DFT results

r²SCAN+U+rVV10 run on KLiFeCl4 (P21) finished: electron effective mass for density of states calculations = 6.0 m_0, effective density of states at the conduction band edge at 300 K = 3.6e+20 cm⁻³, energy separation to the next conduction band of the same spin = 0.06 eV, hole effective mass = 25 m_0, hole DOS mass mdh = 13 m_0, effective density of states in the valence band at 300 K = 1.1e+21 cm⁻³
r²SCAN+U run on Na2MnF4 (Pbam) finished: electron effective mass for density of states calculations = 0.58 m_0, effective density of states at the conduction band edge at 300 K = 1.1e+19 cm⁻³, energy separation to the next conduction band of the same spin = 1.15 eV, hole effective mass = 33 m_0, hole DOS mass mdh = 18 m_0, effective density of states in the valence band at 300 K = 2e+21 cm⁻³
r²SCAN+rVV10 run on BeTlRbBr4 (P2_1/m) finished: electron effective mass for density of states calculations = 1.6 m_0, effective density of states at the conduction band edge at 300 K = 5.2e+19 cm⁻³, energy separation to the next conduction band = 0.21 eV, hole effective mass = 2.2 m_0, hole DOS mass mdh = 4.0 m_0, effective density of states in the valence band at 300 K = 2e+20 cm⁻³
DFT-r2SCAN run on Mo2PuCsO8 (P-3m1) finished: electron effective mass for density of states calculations = 7.3 m_0, effective density of states at the conduction band edge at 300 K = 5e+20 cm⁻³, energy separation to the next conduction band of the same spin = 0.00 eV, spin splitting between the conduction band edges = 0.39 eV, hole DOS mass mdh = 25 m_0, effective density of states in the valence band at 300 K = 3.1e+21 cm⁻³
r²SCAN+rVV10 run on K3H2Br (P-3m1) finished: electron effective mass for density of states calculations = 0.71 m_0, effective density of states at the conduction band edge at 300 K = 1.5e+19 cm⁻³, energy separation to the next conduction band = 1.19 eV, hole effective mass = 12 m_0, hole DOS mass mdh = 28 m_0, effective density of states in the valence band at 300 K = 3.8e+21 cm⁻³
r²SCAN+rVV10 run on NaClO2·3H2O (P-1) finished: electron effective mass for density of states calculations = 4.2 m_0, effective density of states at the conduction band edge at 300 K = 2.2e+20 cm⁻³, energy separation to the next conduction band = 0.10 eV, hole effective mass = 7.8 m_0, hole DOS mass mdh = 7.8 m_0, effective density of states in the valence band at 300 K = 5.4e+20 cm⁻³
DFT-r2SCAN run on HgGdNaF6 (P3) finished: electron effective mass for density of states calculations = 0.53 m_0, effective density of states at the conduction band edge at 300 K = 9.7e+18 cm⁻³, energy separation to the next conduction band of the same spin = 2.17 eV, spin splitting between the conduction band edges = 0.02 eV, hole effective mass = 5.7 m_0, hole DOS mass mdh = 8.9 m_0
DFT-r2SCAN run on Y2CaK7B15O30 (R32) finished: electron effective mass for density of states calculations = 0.64 m_0, effective density of states at the conduction band edge at 300 K = 1.3e+19 cm⁻³, energy separation to the next conduction band = 0.92 eV, hole effective mass = 7.0 m_0, hole DOS mass mdh = 11 m_0, effective density of states in the valence band at 300 K = 9.5e+20 cm⁻³